Within r2SCAN with HSE06 band edges, interstitial Pd in wurtzite GaN [P63mc] (in the growth that favours it most, with chemical potentials relative to the elements of -1.05 eV for Pd) (remark: a lower state may be missing; the defect may not keep this charge in a larger cell; an unsure finite-size correction; not checked against measurements) is found to have an E_f(q = +4, E_F = E_VBM) of 5.54 eV. Interstitial C in HfZrO4 [P-1] (an ordered alloy, in the growth that favours it most, with chemical potentials relative to the elements of 0 eV for C) was studied in r2SCAN with HSE06 band edges (remark: a lower state may be missing; not checked against measurements), where its E_f(q = +3, E_F = E_VBM) equals -2.59 eV, its E_f(q = +2, E_F = E_VBM) equals -1.23 eV, its E_f(q = +1, E_F = E_VBM) equals 2.12 eV, its E_f(q = 0, E_F = E_VBM) equals 5.59 eV and its defect formation energy E^f for a mid-gap Fermi level equals 4.15 eV. Ta on Zn's site in zinc-blende ZnSe [F-43m] (in the growth that favours it most, with chemical potentials relative to the elements of -0.16 eV for Ta and -0.38 eV for Zn) was studied in r2SCAN with HSE06 band edges (remark: an unsure finite-size correction; not checked against measurements), where its E_f(q = +3, E_F = E_VBM) equals -0.56 eV. Within r2SCAN+rVV10 with HSE06 band edges, a Br-on-As substitution in ZB InAs (growth conditions chosen to minimise the dopant's formation energy, chemical potentials of -1.27 eV (Br) and -0.52 eV (As) referenced to the elements) (remark: not checked against measurements) is found to have an E_f(q = +2, E_F = E_VBM) of -0.07 eV and a defect formation energy E^f for a mid-gap Fermi level of 0.35 eV. Within r2SCAN with HSE06 band edges + a polaron self-interaction correction, a Hf-on-Ta substitution in LiNbO3-type TaLiO3 (growth conditions chosen to minimise the dopant's formation energy, chemical potentials of -9.21 eV (Hf) and -8.51 eV (Ta) referenced to the elements) (remark: not checked against measurements) is found to have an E_f(q = 0, E_F = E_VBM) of 1.98 eV. Within r2SCAN with HSE06 band edges + a polaron self-interaction correction, an In-on-Nb substitution in ferroelectric NbLiO3 (growth conditions chosen to minimise the dopant's formation energy, chemical potentials of -2.98 eV (In) and -7.72 eV (Nb) referenced to the elements) (remark: not checked against measurements) is found to have an E_f(q = -1, E_F = E_VBM) of 5.06 eV. Within r2SCAN with HSE06 band edges, a Ti interstitial defect in zinc-blende GaP [#216] (at the chemical-potential limit giving the lowest formation energy, Δμ(Ti) = -1.6 eV (elemental reference)) (remark: a lower state may be missing; the defect may not keep this charge in a larger cell; not checked against measurements) is found to have an E_f(q = -2, E_F = E_VBM) of 9.10 eV. Within r2SCAN with HSE06 band edges, a Ta interstitial defect in monoclinic ZrO2 [#14] (at the chemical-potential limit giving the lowest formation energy, Δμ(Ta) = 0 eV (elemental reference)) (remark: a lower state may be missing; not checked against measurements) is found to have an E_f(q = +3, E_F = E_VBM) of -6.23 eV, an E_f(q = +2, E_F = E_VBM) of -2.92 eV and an E_f(q = +1, E_F = E_VBM) of 1.07 eV. An Ar interstitial defect in hexagonal La2O3 [#164] (at the chemical-potential limit giving the lowest formation energy, Δμ(Ar) = 0 eV (elemental reference)) was studied in r2SCAN with HSE06 band edges (remark: a lower state may be missing; not checked against measurements), where its E_f(q = +1, E_F = E_VBM) equals 3.69 eV and its E_f(q = 0, E_F = E_VBM) equals 4.00 eV. Within r2SCAN with HSE06 band edges, a B interstitial defect in Si2CN4 [#41] (with the chemical potential of boron at -2.75 eV with respect to the elemental reference phase) (remark: a lower state may be missing; the host itself is unstable; the chemical potentials are unsure; not checked against measurements) is found to have an E_f(q = +2, E_F = E_VBM) of 2.59 eV, an E_f(q = +1, E_F = E_VBM) of 2.69 eV, an E_f(q = 0, E_F = E_VBM) of 5.51 eV, an E_f(q = -1, E_F = E_VBM) of 9.02 eV, an E_f(q = -2, E_F = E_VBM) of 13.10 eV and a defect formation energy E^f for a mid-gap Fermi level of 5.51 eV. A P-on-S substitution in rhombohedral MoS2 (Wyckoff 3a site with 3 Mo neighbours, mean distance 2.40 Å, under the most favourable growth conditions, Δμ_P = -0.28 eV and Δμ_S = -0.9 eV relative to the elemental phases) was studied in r2SCAN+rVV10 with HSE06 band edges (remark: not checked against measurements), where its E_f(q = -1, E_F = E_VBM) equals 1.35 eV and its defect formation energy E^f for a mid-gap Fermi level equals 0.64 eV. S on C's site in 4H-SiC [P63mc] (on the 2b site with 4 Si neighbours at a mean 1.88 Å, in the growth that favours it most, with chemical potentials relative to the elements of -1.14 eV for S and -0.59 eV for C) was studied in r2SCAN with HSE06 band edges (remark: not converged with the cell's size; not checked against measurements), where its E_f(q = +2, E_F = E_VBM) equals -0.71 eV and its defect formation energy E^f for a mid-gap Fermi level equals 2.43 eV.